Calculated properties

Compound; Space group; Functional; Remark; Result
ThOHF; No. 166; SevenNet-0+D3(BJ) (machine-learned potential); -; "elastic constant C44 2.51 GPa; Poisson's ratio (Hill average) 0.393"
Co2HfSi2; No. 139; PET-OMAD-S (machine-learned potential); -; "elastic constant C44 111.3 GPa; Poisson's ratio (Hill average) 0.268; longitudinal speed of sound in a polycrystal 6.020 km/s; transverse speed of sound in a polycrystal 3.388 km/s; elastic Debye temperature 477.6 K"
IrAgCuAl; No. 216; SOGGA11; -; "elastic constant C44 84.70 GPa; Poisson's ratio (Hill average) 0.416"
Ti8Si5C; No. 82; PET-OMat-S (machine-learned potential); -; "elastic constant C44 48.29 GPa; Poisson's ratio (Hill average) 0.268; longitudinal speed of sound in a polycrystal 7.343 km/s; transverse speed of sound in a polycrystal 4.135 km/s; elastic Debye temperature 557.6 K"
NaScTi2O6; R3; MACE-MPA-0 (machine-learned potential); -; "elastic constant C44 44.22 GPa; highest zone-centre vibration of the computed cell 785.0 cm⁻¹; Poisson's ratio (Hill average) 0.298; longitudinal speed of sound in a polycrystal 7.279 km/s; transverse speed of sound in a polycrystal 3.907 km/s; elastic Debye temperature 578.9 K"
Mg4SSeTe2; R3m; PET-OMat-S (machine-learned potential); -; "elastic constant C44 11.94 GPa; Poisson's ratio (Hill average) 0.335; longitudinal speed of sound in a polycrystal 4.242 km/s; transverse speed of sound in a polycrystal 2.111 km/s; elastic Debye temperature 228.3 K"
LaCu2Zn3; No. 191; SevenNet-l3i5 (machine-learned potential); -; "elastic constant C44 31.47 GPa; Poisson's ratio (Hill average) 0.332; longitudinal speed of sound in a polycrystal 3.978 km/s; transverse speed of sound in a polycrystal 1.995 km/s; elastic Debye temperature 257.6 K"
Cu2La2Sb2N; No. 139; PET-OMAD-S (machine-learned potential); -; "elastic constant C44 1.84 GPa; Poisson's ratio (Hill average) 0.408"
LiInSb; P-3m1; PET-OMat-S (machine-learned potential); -; "elastic constant C44 14.78 GPa; Poisson's ratio (Hill average) 0.269; longitudinal speed of sound in a polycrystal 3.312 km/s; transverse speed of sound in a polycrystal 1.862 km/s; elastic Debye temperature 201.4 K"
ScInN2; No. 166; PET-OMAD-S (machine-learned potential); -; "elastic constant C44 97.46 GPa; Poisson's ratio (Hill average) 0.245; longitudinal speed of sound in a polycrystal 7.131 km/s; transverse speed of sound in a polycrystal 4.143 km/s; elastic Debye temperature 600.3 K"
BaLuO2Cl; No. 99; PET-MAD-S 1.6+D3(BJ) (machine-learned potential); -; "elastic constant C44 12.43 GPa; Poisson's ratio (Hill average) 0.327; longitudinal speed of sound in a polycrystal 3.738 km/s; transverse speed of sound in a polycrystal 1.895 km/s; elastic Debye temperature 225.8 K"
Ni3Co4Ge2; No. 164; r2SCAN meta-GGA; doubtful; "elastic constant C44 57.22 GPa; Poisson's ratio (Hill average) 0.352; longitudinal speed of sound in a polycrystal 5.399 km/s; transverse speed of sound in a polycrystal 2.580 km/s; elastic Debye temperature 385.8 K"